Calculations on Ni$_{2}$VSn intermetallic (C2/m) with r2SCAN meta-GGA yield a Weiss temperature of -137 K.